KCuO in I4/mmm, 300 K
functional: DFT (r2SCAN)
lattice thermal conductivity along the a axis: 2.8 W/mK
κL along b: 2.8 W/mK
c-axis lattice thermal conductivity: 2.8 W/mK

Gd5Lu3O12 in I2_12_12_1, 300 K
functional: DFT (r2SCAN)
κph: 10 W/mK
isotopically pure lattice thermal conductivity: 10 W/mK
phonon thermal conductivity κph in grains of size 100 nm: 4.9 W/mK
lattice thermal diffusivity αL: 4.5 mm²/s
constant-volume heat capacity: 2.27 MJ/(m³ K)
anharmonic phonon linewidth as a percentage of phonon frequency (weighted by heat capacity): 1.5

Sr2Ca(BO3)2 in C2/m, at 600 K
functional: DFT (r2SCAN)
lattice thermal conductivity along the a axis: 2.1 W/mK
κL along b: 1.4 W/mK
c-axis lattice thermal conductivity: 1.6 W/mK

calcium metatantalate (CaTa2O6) in C2/m, 600 K
functional: DFT (r2SCAN)
lattice thermal conductivity along the a axis: 3.5 W/mK
κL along b: 5.8 W/mK
c-axis lattice thermal conductivity: 2.5 W/mK